DFT results

Compound	Symmetry	Functional	Result
Pd<sub>4</sub>Cu<sub>3</sub>As<sub>2</sub>	#164	DFT-r2SCAN	interband ε2 (0.5 eV) 63; interband ε2 (0.75 eV) 43; interband ε2 (1 eV) 31; interband ε2 (1.25 eV) 17; interband ε2 (1.5 eV) 16; interband ε2 (2 eV) 14
Y<sub>4</sub>GeS<sub>3</sub>	#139	DFT-r2SCAN	interband ε2 (3 eV) 6.1; interband ε2 (5 eV) 5.4
TaNb<sub>2</sub>Ru	#123	DFT-r2SCAN	interband ε2 (0.5 eV) 81; interband ε2 (0.75 eV) 67; interband ε2 (1 eV) 54; interband ε2 (1.25 eV) 47; interband ε2 (1.5 eV) 48; interband ε2 (2 eV) 47
BaAu<sub>2</sub>Bi<sub>2</sub>	#129	r2SCAN+rVV10	interband ε2 (0.5 eV) 22; interband ε2 (0.75 eV) 21; interband ε2 (1 eV) 19; interband ε2 (1.25 eV) 19; interband ε2 (1.5 eV) 19; interband ε2 (2 eV) 19
Hf<sub>3</sub>GeB	#63	DFT-r2SCAN	interband ε2 (0.5 eV) 45; interband ε2 (0.75 eV) 31; interband ε2 (1 eV) 24; interband ε2 (1.25 eV) 21; interband ε2 (1.5 eV) 21; interband ε2 (2 eV) 18
Sc3Hf4Zr	Pmm2	DFT-r2SCAN	interband ε2 (3 eV) 16; interband ε2 (5 eV) 6.1
Co<sub>2</sub>NiSi	#119	DFT-r2SCAN	interband ε2 (3 eV) 12; interband ε2 (5 eV) 6.7
YAg2Al	Fm-3m	DFT-r2SCAN	interband ε2 (3 eV) 9.3; interband ε2 (5 eV) 7.3
SrPt<sub>2</sub>ZnIn	#119	DFT-r2SCAN	interband ε2 (0.5 eV) 33; interband ε2 (0.75 eV) 35; interband ε2 (1 eV) 28; interband ε2 (1.25 eV) 17; interband ε2 (1.5 eV) 12; interband ε2 (2 eV) 11
Hf<sub>9</sub>In<sub>2</sub>Ga	#123	DFT-r2SCAN	interband ε2 (0.5 eV) 57; interband ε2 (0.75 eV) 55; interband ε2 (1 eV) 55; interband ε2 (1.25 eV) 42; interband ε2 (1.5 eV) 33; interband ε2 (2 eV) 23
Sr<sub>2</sub>Au<sub>2</sub>Al	#12	DFT-r2SCAN	interband ε2 (0.5 eV) 82; interband ε2 (0.75 eV) 46; interband ε2 (1 eV) 30; interband ε2 (1.25 eV) 21; interband ε2 (1.5 eV) 19; interband ε2 (2 eV) 12
ScHfIr	#62	DFT-r2SCAN	interband ε2 (3 eV) 14; interband ε2 (5 eV) 12
Zr<sub>6</sub>ZnAl	#123	DFT-r2SCAN	interband ε2 (3 eV) 16; interband ε2 (5 eV) 6.0
MgIr<sub>2</sub>Ge	#225	DFT-r2SCAN	interband ε2 (3 eV) 17; interband ε2 (5 eV) 8.6
CaCuZn<sub>4</sub>	#51	DFT-r2SCAN	interband ε2 (0.5 eV) 100; interband ε2 (0.75 eV) 59; interband ε2 (1 eV) 37; interband ε2 (1.25 eV) 28; interband ε2 (1.5 eV) 21; interband ε2 (2 eV) 15
TiAgAuZn	#216	DFT-r2SCAN	interband ε2 (3 eV) 11; interband ε2 (5 eV) 11